gas-phase dissociative ionization e⁻ + Et2S → CH3CH2S⁺ (rearranged) + C2H5 + 2 e⁻, parent molecule: diethyl sulfide | PBE0-D3(BJ)//ωB97X-D3(BJ) (remark: not checked against measurements) | thermochemical onset at 0 K: 10.16 eV
Ni(iPr-dad) adsorbed on Si-terminated NiSi2(111), iPr-dad: 1,4-diisopropyl-1,4-diazabutadiene | optB88-vdW//rev-vdW-DF2 (remark: the same calculation in rev-vdW-DF2 missed its lab check) | formation energy relative to Ni(s), CH4(g), NH3(g) and H2(g): 5.49 eV
gaseous Zr(OtBu)2, name: bis(tert-butoxo)zirconium | ωB97M-V//ωB97X-D3(BJ) (remark: spin-contaminated) | E(triplet) − E(singlet): 0.15 eV
gas-phase reaction Mg(NMe2)2 → Mg(NMe2) + NMe2 | a collision-limit estimate on r2SCAN-D4//PBE0-D3(BJ) (remark: not checked against measurements) | log10(k∞,max/s⁻¹) at 200 °C: -8.0 | log10(k∞,max/s⁻¹) at 300 °C: -3.2 | log10(k∞,max/s⁻¹) at 400 °C: 0.2
second transition state in the aqueous cleavage of the Nb-N bond of NbO(OH)2-NHNbO(OH)2 (a cluster model of the oxidised surface of a nitride of Nb) by HF, 3 further explicit waters, etchant at 1 mol/L, a path on which the metal first binds the new group; at this point: Nb-N breaks and H transfer | ωB97M-V/SMD//B3LYP-D4 | WBI(Nb–N_leaving): 0.05 | q_IAO(central Nb): 1.89 e | leaving N atom charge (IAO): -0.98 e
cyclo[CH(CH2CH3)CH2CH2CH2CH2] surface species on ruthenium (10-15) | optB88-vdW//rev-vdW-DF2 (remark: the same calculation in rev-vdW-DF2 missed its lab check) | ΔE_ads (negative for stable adsorption): -1.11 eV | ΔE_f [CH4(g)/H2(g) reference]: 3.55 eV
amorphous Si3N4 surface with 4.3 NH2 nm⁻² and 4.3 NH nm⁻², reaction N-H* + Hf(OtBu)4 → N-Hf(OtBu)3* + tBuOH (Hf(OtBu)4 = tetrakis(tert-butoxo)hafnium) at a full inhibitor layer of acetylacetone (enol) (bound by Hacac + NH2* → C5H7O2* + NH3; 3.4 per nm²), 1.16 nm² surface unit cell, gas-phase pressure of 10 Pa | transition-state theory on rev-vdW-DF2//r2SCAN+rVV10 (remark: not checked against measurements; crowded by its periodic images; from a constrained structure, not a true saddle; its edge-sharing tetrahedra may be unusually reactive; one patch of a glass that a learned potential made; other bonds change too; the final products' energy is unknown; the slab has a lower form; with estimated vibrations) | log10 of the net rate per site in s⁻¹ at 150 °C, ignoring competing reactions: -95.4 | log10 of the net rate per site in s⁻¹ at 250 °C, ignoring competing reactions: -78.5 | log10 of the net rate per site in s⁻¹ at 350 °C, ignoring competing reactions: -67.0
monoclinic hafnium oxide (P21/c, #14), Mo_i center, ground-state configuration in each charge state | DFT (r2SCAN) (remark: not checked against measurements) | relaxation volume at charge +2, Fermi level at the top of the valence band: 8.2 Å^3 | relaxation volume for q = +2, E_F at the CBM: 9.9 Å^3
Si(100)-(2×1), with one NH2 and one H on each dimer, and every NH2 on the same side of the row, band of the Si-N stretch of NH2 bonded to Si (mixed with the motion of the slab's own bonds; 3 modes per cell) at the reacting site before the step N-H* + MoO2Cl2 → N-MoO2Cl* + HCl, 1.2 nm² cell | rev-vdW-DF2 | d_avg of the bonds involved in the stretching mode: 1.758 Å
OH-terminated amorphous SiO2 (4.1 OH nm⁻²), reaction O-H* + HfCpCl3 → O-Hf(C5H5)Cl2* + HCl (HfCpCl3 = trichloro(cyclopentadienyl)hafnium) at a full inhibitor layer of (dimethylamino)trimethylsilane (bound by SiMe3(NMe2) + H* → SiC3H9* + C2H7N; 2.8 per nm²), 1.45 nm² surface unit cell, gas-phase pressure of 10 Pa | transition-state theory on rev-vdW-DF2//r2SCAN+rVV10 (remark: not checked against measurements; one patch of a glass that a learned potential made; the slab has a lower form; with estimated vibrations) | log10 of the net rate per site in s⁻¹ at 150 °C, ignoring competing reactions: -23.1 | log10 of the net rate per site in s⁻¹ at 250 °C, ignoring competing reactions: -19.2 | log10 of the net rate per site in s⁻¹ at 350 °C, ignoring competing reactions: -16.5
amorphous Ga2O3, O atom (bonded to 3 Ga; 3.35 Å from the defect) at interstitial H (charge +1; as a hydroxyl; nearest metals Ga at 2.3 Å, Ga at 2.4 Å, Ga at 2.5 Å, Ga at 2.7 Å and Ga at 3.1 Å) | DFT (r2SCAN) (remark: not checked against measurements; a learned potential made the glass; without the cell's charged background, about 0.2 eV higher per unit of positive charge; with the core hole its sign may differ) | initial-state O 1s core-level binding energy shift relative to the O average in the defect-free film: 0.13 eV | O 1s binding energy shift without final-state effects, relative to the same atom in the absence of the defect: 0.00 eV
reaction RuH(PF3)* → RuH* + PF3* on Ru/Si-terminated CsCl-type RuSi(110) | RPBE//rev-vdW-DF2 | activation energy (E_a) relative to the adsorbed reactant state: 1.19 eV
the gas-phase dissociation SiH2(thf) → SiH2 + THF, thf: tetrahydrofuran | PBE0-D3(BJ)//ωB97X-D3(BJ) (remark: not checked against measurements) | energy required to break the bond at T = 0 K: 0.99 eV
the gas-phase dissociation SnMe2(NH2) → SnMe(NH2) + CH3 | CCSD(T)//ωB97X-D3(BJ) (remark: not checked against measurements) | energy required to break the bond at T = 0 K: 1.19 eV
4H-silicon carbide (P63mc, #186), C_i-P_Si, 4H polytype, charge -1, C1 but nearly Cs symmetry, atom: the defect's P, with 4 C as neighbours | DFT (r2SCAN) | highest local vibrational mode (LVM) frequency with only this atom allowed to move: 664 cm-1 | ν̃_E (intermediate-stiffness axis, all other atoms fixed): 501 cm-1 | ν̃_E (softest axis, all other atoms fixed): 491 cm-1
H2* → 2 H* on C-precovered Mo(321) (7.2 C/nm²), 1.11 nm² surface supercell | harmonic transition-state theory on r2SCAN+rVV10//rev-vdW-DF2 (remark: the same calculation in rev-vdW-DF2 missed its lab check on clean surfaces' barriers; the surface itself rearranges) | log10 k_f(200 °C) in s⁻¹: 13.0 | log10 k_f(300 °C) in s⁻¹: 13.0 | log10 k_f(400 °C) in s⁻¹: 13.0 | lg(k_rev/s⁻¹) at 300 °C, site-normalised, unit coverages: 5.3 | log10 of the reactive sticking probability at 300 °C, assuming no blocking by the layer: 0.0